Be2Na2O3 (space group P2_1/c), +1.12% shear strain between [001] and [010] by CHGNet 0.3.0 (machine-learned potential) (remark: without LO-TO splitting) -> highest phonon wavenumber at q = 0 (without LO–TO splitting) 836 cm^-1